Calculated properties

## hexagonal Sm3AuSnS7 (P6_3)
HSE06 results
remark: 4f levels left out
calculated Eg (direct): 2.71 eV

## Pd2HgTl (Fm-3m)
r²SCAN results
net spin moment: 0.00 Bohr magnetons per atom

## orthorhombic CaSnI4 (Pmm2)
rev-vdW-DF2 results
ρ: 4.48 g/cm3
ΔE vs. competing phases: 56 meV per atom

## NaCuGe4Te5 (I-4)
r²SCAN results
formation energy: -0.13 eV/atom

## gamma-InSe (R3m)
an optimally tuned hybrid (PBE-based) results
optimally tuned short-range exact-exchange fraction: 26.9 %
spread Ω of the Wannier function used in the optimal tuning: 3.04 Å²

## monoclinic WSe4 (Cm)
r²SCAN+D4, averaged at 300 K results
mean hole effective mass mh*: 1.62 m₀

## tetragonal LaB2C2 (P4/mbm)
a learned potential, quasi-harmonic to first order, on a structure that the potential relaxed and DFT didn't results
mean linear thermal expansivity at 300 K calculated with a machine-learned force field (MLFF): 5.1 ppm/°C
average coefficient of linear thermal expansion between 300 and 1000 K from a machine-learned interatomic potential: 6.4 ppm/°C
MLIP-predicted mode-averaged Gruneisen parameter at T = 300 K: 1.16
thermal pressure coefficient at 300 K from a machine-learning potential: 2.39 MPa/K
αa(300 K) from a machine-learned interatomic potential: 1.3 ppm/°C
MLIP-predicted axial thermal expansion coefficient αb at 300 K: 1.3 ppm/°C

## cubic Cs2RbSbO3 (P2_13), temperature: 300
r²SCAN results
lattice thermal conductivity along the most conductive direction at 300 K (BTE, r2SCAN): 0.53 W/(m·K)
directionally averaged lattice thermal conductivity κl at 300 K for a monoisotopic composition (Peierls–Boltzmann equation, r2SCAN): 0.53 W/(m·K)
Γ_4ph/Γ_total of heat-carrying phonons at 300 K (r2SCAN, BTE): 22 %
thermal-conductivity-weighted median phonon mean free path at 300 K from r2SCAN BTE calculations: 13.2 nm